Calculated properties

According to PBEsol on r2SCAN geometries, vacancy-assisted Cr migration in Ti5Si3 [P63/mcm] (Ti-site substitutional–vacancy pair, vacancy also on the Ti site) (remark: the same calculation in r2SCAN missed its lab check) has an activation energy of diffusion at a fixed vacancy concentration of 3.06 eV. According to transition-state theory on r2SCAN+rVV10, the reaction SbH3(g) → SbH2* + H* (dissociative adsorption; SbH2 goes to the In atom and H to the P atom) at the two atoms of one dimer (bare In and bare P) on adsorbate-free InP(001)-2×4 with mixed dimers (cell area 2.77 nm²) (remark: this method missed its lab check on barriers) has a log10 of the rate of crossing the barrier in s⁻¹ (from the gas at 1 Torr, per free site, 400 °C) of 1.1, a log10 of the rate of crossing the barrier in s⁻¹ (from the gas at 1 Torr, per free site, 550 °C) of 1.5, a log10 of the rate of crossing the barrier in s⁻¹ (from the gas at 1 Torr, per free site, 700 °C) of 1.7, a log10 of the rate constant of crossing the barrier in s⁻¹ (from the adsorbed state, 400 °C) of 6.9, a log10 of the rate constant of crossing the barrier in s⁻¹ (from the adsorbed state, 550 °C) of 7.8 and a log10 of the rate constant of crossing the barrier in s⁻¹ (from the adsorbed state, 700 °C) of 8.5. At the RPBE//rev-vdW-DF2 level, the reaction Ni(iPr-amd)2* → Ni(CH3CH(CH3)NC(CH2)NCH(CH3)CH3)(iPr-amd)* + H* on Ni/Si-terminated NiSi(111) precovered with 3.9 CH3 per nm² (1.54 nm² cell, iPr-amd: N,N'-diisopropylacetamidinate) (remark: an adsorbed state may be short-lived; the surface itself rearranges; the layer rearranges into a higher form than its reference, and a lower one may exist; the reactant is unbound in this method, so this means little) shows an activation barrier from the adsorbed reactant of 4.32 eV. According to LAK on r2SCAN geometries, Zn2SnO4 (P4122) doped to 1.5×10²¹ cm⁻³ with W on the Zn sublattice (6.25% of sites) (neutral impurity under periodic boundary conditions, site surrounded by 6 O, site-symmetry group 2, cell held at the undoped r2SCAN lattice, without spin-orbit coupling) (remark: not checked against measurements) has a dopant scattering potential for electrons (rms matrix element times cell volume, between states 0.81 Å⁻¹ apart and 1.69 eV from the band edge) of 9 eV Å³. At the B3LYP-D4/C-PCM level, the second transition state in the aqueous oxidation of the Si-Si bond of SiHF-Si on an edge of a ten-atom cage cut from silicon and capped with H, as on a (100) face (a cluster model of silicon) by H2O2 with NH3 (3 further explicit waters, etchant at 1 mol/L, its parts already together, multistep oxidation; at this point: Si-O forms, Si-Si breaks, O-O breaks and H transfer) shows a Si-Si distance (bond to the leaving group) of 2.504 Å and a magnitude of the imaginary frequency of 369 cm-1. At the CCSD(T)//ωB97X-D3(BJ) level, the gas-phase ion-pair formation e⁻ + MoCpCl(CO) → MoCpCl⁻ + CO⁺ + e⁻ (remark: not checked against measurements; some of this molecule's thresholds have a large triples correction) shows a thermochemical threshold energy at 0 K of 14.32 eV. According to LAK on r2SCAN geometries, an O atom (bonded to 1 In and 3 Zn; 2.94 Å from the defect) at an O vacancy holding one H (charge +1; as H on metal; the missing O was bonded to 2 In and 2 Zn; nearest metals In at 1.8 Å, In at 2.1 Å, Zn at 2.4 Å, Zn at 2.7 Å and Zn at 2.9 Å) in amorphous In-Ga-Zn oxide (In:Ga:Zn = 5:1:6) (remark: such values missed their lab check; a learned potential made the glass; includes a lasting rearrangement of the glass) has a quadrupole coupling C_Q of ¹⁷O of -1.74 MHz. At the HSE06 level, an adatom of I on free-standing monolayer 2H-MoTe2 (remark: such sites, shapes and spins missed their lab check) shows a height of the I atom above the sheet's outer atomic plane (charge 0) of 2.95 Å, a Bader charge of the I atom (charge 0) of -0.32 e, a net spin moment (charge -1) of 0.0 μB, a distance from the I atom to its nearest neighbour, Te (charge -1) of 3.60 Å, a height of the I atom above the sheet's outer atomic plane (charge -1) of 2.98 Å and a Bader charge of the I atom (charge -1) of -0.68 e. At the binary-encounter-Bethe (BEB) theory on G0W0 levels//ωB97X-D3(BJ) level, gaseous Hf(NEtMe) (name: (ethylmethylamido)hafnium) (remark: not checked against measurements) shows a peak total electron-impact ionization cross section of 18.8 Å² and an electron energy at the peak of the ionization cross section of 62 eV. According to PBEsol on HSE06 geometries, the Mg–Sn complex (Mg_C–Sn_C) in diamond (C) (charge +2, spin 1, about C3v symmetry, nucleus: C with 4 C at 1.53 to 1.55 Å, 2.37 Å from the atom with the most spin, mean of 3 alike) (remark: probably depends on the cell's size) has an isotropic ¹³C hyperfine coupling a of 3.90 MHz, an axial ¹³C hyperfine coupling b (A∥ = a + 2b) of 1.42 MHz and a net spin on the atom (in its Voronoi cell) of 0.020 electrons. At the PW6B95-D3(BJ)//ωB97X-D3(BJ) level, GeCl4 + SiF4 → GeCl3F + SiClF3 (gas-phase ligand exchange) (remark: not checked against measurements) shows an activation enthalpy at 298 K (from separated reactants, singlet path) of 161.4 kJ/mol. According to r2SCAN, an In atom (with a share of the trapped electrons; neighbours O at 2.19, 2.32, 2.33 and 2.62 Å; nearest metal In at 2.94 Å; 1.34 Å from the defect) at an O vacancy (charge 0; the missing O was bonded to 2 In and 1 Ga; nearest metals In at 1.3 Å, In at 1.9 Å, Ga at 2.6 Å, Zn at 3.1 Å and In at 3.9 Å) in amorphous oxide with a metal composition of In:Ga:Zn = 4:1:1 (remark: not checked against measurements; a learned potential made the glass; with the core hole its sign may differ) has an initial-state In 1s binding-energy shift (relative to its element's mean in the defect-free film) of 0.65 eV and an initial-state In 1s binding-energy shift (relative to the same atom without the defect) of 0.49 eV. At the G0W0@ωB97X-D3(BJ)//ωB97X-D3(BJ) level, gaseous IrF3(OH) (name: trifluoro(hydroxo)iridium) (remark: not checked against measurements) shows a binding energy of occupied level 13 (counted from the highest, with levels of like energy grouped) of 16.0 eV, a binding energy of occupied level 14 (counted from the highest, with levels of like energy grouped) of 16.1 eV, a binding energy of occupied level 15 (counted from the highest, with levels of like energy grouped) of 16.7 eV, a binding energy of occupied level 16 (counted from the highest, with levels of like energy grouped) of 16.8 eV, a binding energy of occupied level 17 (counted from the highest, with levels of like energy grouped) of 17.4 eV and a binding energy of occupied level 18 (counted from the highest, with levels of like energy grouped) of 18.3 eV. At the HSE06 level, the Ca–Cl complex (Ca_Zr–Cl_O) in monoclinic ZrO2 (charge -2, spin 1/2, on the O site with 3 Zr at a mean 2.09 Å, about C1 symmetry, nucleus: Zr with 7 O at 2.06 to 2.29 Å, 5.56 Å from the atom with the most spin) (remark: hardly checked against measurements for such a metal; much of the isotropic part may be the PAW potential's error; the isotropic part is numerically unsure by about 3 MHz; the orbital term is left out, and may be large; the isotropic part lacks core polarization) shows an isotropic ⁹¹Zr hyperfine coupling a of -5.35 MHz. According to HSE06 ΔSCF on r2SCAN+rVV10 geometries, a surface O atom (bonded to 2 Al, and to C of the adsorbate; 0.1 Å above the adsorbate-free surface's top heavy atom) beside intact adsorbed acetylacetone (enol) on bare a-Al2O3 (coverage 0.90 × 10¹⁴ cm⁻²) (remark: one small patch, and a learned potential made the glass; at best metastable, as a reacted form is lower) has a core-level O 1s binding energy (from the vacuum level of the adsorbate-free surface, calibrated to one measured line) of 538.14 eV and a core-level O 1s binding-energy shift (relative to the substrate's own line) of 1.32 eV. According to r2SCAN+rVV10, the etch step (*O)Si(OH)3 + H2O(g) → *OH + Si(OH)4(g) (H2O breaking the last Si-O back bond; once the site has reacted with 2 H2O) on non-crystalline SiO2 with free OH at an areal density of 1.4 nm⁻² (initial d(Si-O) = 1.62, 1.63, 1.63, 1.64 Å at the reacting Si, 1.64 Å bond broken, cell area 1.45 nm²) (remark: not checked against measurements; one patch of a glass that a learned potential made; one site of one small amorphous model; the surface is metastable, as it has a lower form) has an adsorption energy before reaction (negative if bound) of -1.36 eV, a reaction energy (from the separated reactants to the separated products) of 0.83 eV, a reaction energy (from the separated reactants to the separated products, at the best site found) of 0.76 eV, a reaction energy (from the separated reactants to the adsorbed products, before desorption) of -0.34 eV and a desorption energy of the gaseous product of 1.17 eV.